We ran PBEsol on HSE06 geometries on vanadium replacing Si complexed with Si on the C site in 4H-silicon carbide [No. 186] (4H polytype, charge 0, spin 1/2, on the quasi-cubic site of C and the quasi-cubic site of Si, about C1 symmetry, nucleus: Si with 4 C at 1.86 to 1.94 Å, 2.68 Å from the atom with the most spin) (remark: the isotropic part lacks core polarization) and found that its isotropic part of the ²⁹Si hyperfine tensor is -32.7 MHz and its ²⁹Si dipolar hyperfine coupling T (A∥ = a_iso + 2T) is -0.86 MHz.